First-principles data

Compound; Symmetry; Case; Theory; Remark; Result; lab value
Ta3C2; P63/mmc; -; AM05; doubtful: the k-mesh, or the interpolation on it, may be too coarse; density of states within about 0.2 eV of the Fermi level 0.569 states/eV per atom; -
CoCu2Sn; P-6m2, #187; -; rSCAN; "not the ground state; doubtful: the run may have ended in a false, metastable or unconverged electronic or spin state"; "density of states within about 0.2 eV of the Fermi level 1.354 states/eV per atom; mean Fermi velocity 2.148 10⁵ m/s; spin polarisation near the Fermi level -70.02 %; largest spin moment on one atom 1.955 μB"; -
Nb2SeS; P-6m2, #187; keeping the V2SeS lattice; r2SCAN+D3(BJ)-ATM; -; "density of states within about 0.2 eV of the Fermi level 0.536 states/eV per atom; mean Fermi velocity 5.665 10⁵ m/s"; -
Mo; Im-3m; -; BLYP; -; "density of states within about 0.2 eV of the Fermi level 0.691 states/eV per atom; mean Fermi velocity 7.425 10⁵ m/s; shear modulus (Hill average) 98.40 GPa; Young's modulus (Hill average) 259.0 GPa; elastic constant C11 410.0 GPa; elastic constant C12 146.8 GPa"; shear modulus = 117 GPa (297 K), Young's modulus = 343 GPa (bcc), C11 = 460 GPa (single crystal, 293 K, ultrasonic), C12 = 176 GPa (single crystal, 293 K, ultrasonic)
SbFeNAs; R3m, #160; -; LAK; doubtful; "density of states within about 0.2 eV of the Fermi level 0.515 states/eV per atom; mean Fermi velocity 6.577 10⁵ m/s"; -
fluorite PrO2; Fm-3m; at 4 GPa; PBEsol+U; -; "density of states within about 0.2 eV of the Fermi level 1.137 states/eV per atom; mean Fermi velocity 1.321 10⁵ m/s; spin polarisation near the Fermi level 100 %; largest spin moment on one atom 1.473 μB"; PrO2 (Fm-3m) at ambient pressure: ordered moment = 0.6 μB (for Pr, low temperature, approximate value)
VWSi4; C2/m, #12; [010] axis strained uniaxially by +3%; r²SCAN; -; "density of states within about 0.2 eV of the Fermi level 0.304 states/eV per atom; energy relative to the unstrained cell 9.115 meV/atom; uniaxial stress, positive in tension 7.477 GPa"; -
TiSi; Cmmm; -0.8% biaxial strain in the (010) plane; AM05; -; "density of states within about 0.2 eV of the Fermi level 0.545 states/eV per atom; energy relative to the unstrained cell 1.809 meV/atom; mean in-plane stress, positive in tension -2.082 GPa"; -